Calculated properties

Compound	Space group	System	Functional	Calculated band-gap energy [eV]
CdBeO2	I-42d, #122	-	DFT (LDA)	1.47
Ru4Co	-	(0001) film, about 11 Å thick ({111} on the underlying cubic axes), with Ir for the outermost Ru	MS-B86bl	0.00
NbHf3N4	R-3m, #166	-	HISS	0.00
CuZrGeAs(1 0 0) surface	P4/nmm, #129	3.7 Å thin film	DFT (LDA)	0.00
CaAlSiH	P3m1	(11-20) surface, 8.2 Å film	hybrid DFT (HSE06)	1.05
BaHAt	P4/nmm	(100) surface, 7.1 Å film	hybrid DFT (HSE06)	3.70
Pb6S2SeTe3(0 1 0) surface	C2/m, #12	6.6 Å thin film	HISS	0.29
Nb6Mn5Ru	Immm	(001) surface, 12.9 Å film	hybrid DFT (HSE06)	0.00
Al2Cu4Ti3(11-20) surface	P-3m1, #164	4.2 Å thin film	hybrid DFT (HSE06)	0.00
La2Sc2Sb2P	I4/mmm	(100) surface, 4.8 Å film	hybrid DFT (HSE06)	0.00
FeSi4As4	P1, #1	-	hybrid DFT (HSE06)	1.66
Co2HfB2(1 0 0) surface	I4/mmm, #139	3.4 Å thin film	DFT (r2SCAN)	0.00